Computed values

GdAu3O6 [P-3] was studied in HSE06 hybrid DFT, where its calculated minimum vertical gap between the valence and conduction bands equals 3.52 eV, its calculated band gap including spin-orbit coupling equals 3.27 eV, its ρ equals 10.27 g cm⁻³ and its formation energy ΔE_cp relative to the most competing phases equals -13 meV atom⁻¹. Within HSE06 hybrid DFT, GaSiTe [R-3m] is found to have a calculated minimum vertical gap between the valence and conduction bands of 1.52 eV. Tc2SnO8 [P-3] was studied in HSE06 hybrid DFT, where its calculated minimum vertical gap between the valence and conduction bands equals 2.35 eV. Within HSE06 hybrid DFT, hexagonal tungsten bronze-type aluminium fluoride is found to have a calculated minimum vertical gap between the valence and conduction bands of 10.26 eV. When AlF3 (R-3c) is measured, the band gap is 11.0 eV (approximate value). Be3Zn2Si5N10 [Pc] was studied in HSE06 hybrid DFT, where its calculated minimum vertical gap between the valence and conduction bands equals 6.53 eV. Within HSE06 hybrid DFT, CdAs [Pbca] is found to have a calculated minimum vertical gap between the valence and conduction bands of 0.89 eV. IrBeSbTe2 [Pca2_1] was studied in HSE06 hybrid DFT, where its calculated minimum vertical gap between the valence and conduction bands equals 1.68 eV. AuBiTe [C2/c] was studied in HSE06 hybrid DFT, where its calculated minimum vertical gap between the valence and conduction bands equals 0.63 eV. Within HSE06+D3, ordered CdSnSb1.5As0.5 [C2] is found to have a calculated minimum vertical gap between the valence and conduction bands of 0.35 eV, a calculated band gap including spin-orbit coupling of 0.16 eV, a ρ of 5.95 g cm⁻³ and a formation energy ΔE_cp relative to the most competing phases of 36 meV atom⁻¹. Within HSE06 hybrid DFT, Al6Si6B7N7Se6 [P3] is found to have a calculated minimum vertical gap between the valence and conduction bands of 2.05 eV. Within r2SCAN+rVV10, SnIn6Cu3TlSe13 [R3] is found to have a calculated minimum vertical gap between the valence and conduction bands of 0.61 eV. BiMgNa3Se [Cc] was studied in HSE06 hybrid DFT, where its calculated minimum vertical gap between the valence and conduction bands equals 1.20 eV. Within HSE06 hybrid DFT, HfAl10Tl8Cs2Ge9O40 [P1] is found to have a calculated minimum vertical gap between the valence and conduction bands of 4.91 eV, a ρ of 5.19 g cm⁻³ and a formation energy ΔE_cp relative to the most competing phases of 15 meV atom⁻¹. Within HSE06 hybrid DFT, body-centered cubic sulfur hexafluoride is found to have a calculated minimum vertical gap between the valence and conduction bands of 8.58 eV. Within HSE06 hybrid DFT, Be2AcSmO5 [Cc] (remark: 4f levels left out) is found to have a calculated minimum vertical gap between the valence and conduction bands of 5.92 eV and a calculated band gap including spin-orbit coupling of 5.88 eV. Within r2SCAN+rVV10, InAsSe3 [C2/m] is found to have a calculated minimum vertical gap between the valence and conduction bands of 0.71 eV. ordered ZnAs0.5P0.5 [P2_12_12_1] was studied in HSE06 hybrid DFT, where its calculated minimum vertical gap between the valence and conduction bands equals 1.59 eV. V4ThO12 [Pbcn] was studied in HSE06 hybrid DFT, where its calculated minimum vertical gap between the valence and conduction bands equals 4.22 eV. ScYO2Se [P3m1] was studied in HSE06 hybrid DFT, where its calculated minimum vertical gap between the valence and conduction bands equals 3.17 eV. Al2CuAgTe4 [I-4] was studied in HSE06 hybrid DFT, where its calculated minimum vertical gap between the valence and conduction bands equals 2.13 eV. Within HSE06 hybrid DFT, LiCuGe2Te3 [Cm] is found to have a calculated minimum vertical gap between the valence and conduction bands of 1.31 eV, a calculated band gap including spin-orbit coupling of 1.12 eV, a ρ of 5.77 g cm⁻³ and a formation energy ΔE_cp relative to the most competing phases of 88 meV atom⁻¹. Within HSE06 hybrid DFT, lithium vanadium disulfide [C2/m] is found to have a calculated minimum vertical gap between the valence and conduction bands of 1.94 eV. BeOsGe [I4mm] was studied in HSE06 hybrid DFT, where its calculated minimum vertical gap between the valence and conduction bands equals 2.20 eV. Within HSE06 hybrid DFT, trifluorosulfonium tetrafluoroborate [Pnma] is found to have a calculated minimum vertical gap between the valence and conduction bands of 7.60 eV. KNaSrHgSbAs [Pmc21] was studied in HSE06 hybrid DFT, where its calculated minimum vertical gap between the valence and conduction bands equals 0.63 eV. Within HSE06 hybrid DFT, ordered Mg2Cd0.5Zn0.5Sb0.5As1.5 [P3m1] is found to have a calculated minimum vertical gap between the valence and conduction bands of 0.87 eV. Within r2SCAN+U, MgTiIrO6 [P42nm] is found to have a calculated minimum vertical gap between the valence and conduction bands of 0.38 eV. NaAgCu2O4 [C2/m] was studied in r2SCAN+U, where its calculated minimum vertical gap between the valence and conduction bands equals 0.45 eV. NbZr2GaO8 [I-42m] was studied in HSE06 hybrid DFT, where its calculated minimum vertical gap between the valence and conduction bands equals 4.55 eV. Within r2SCAN meta-GGA, SnIn2Se4 [P-3m1] is found to have a calculated minimum vertical gap between the valence and conduction bands of 0.74 eV. Within HSE06 hybrid DFT, Ge2Ta2O9 [R-3c] is found to have a calculated minimum vertical gap between the valence and conduction bands of 5.20 eV and a calculated band gap including spin-orbit coupling of 5.11 eV. calciborite (calcium metaborate) was studied in HSE06 hybrid DFT, where its calculated minimum vertical gap between the valence and conduction bands equals 7.93 eV.